MgGeZnO3 in P3m1, trigonal by SevenNet-0 (machine-learned potential) => E_form -1.64 eV atom⁻¹
CuZr in Cm, monoclinic, +2.4% (100) biaxial strain by GGA-PBEsol => density of states N(E) averaged over approximately EF ± 0.2 eV 0.985 states/eV per atom, energy difference ΔE with respect to the unstrained lattice 5.778 meV/atom, average in-plane normal stress (+ tensile, − compressive) 2.471 GPa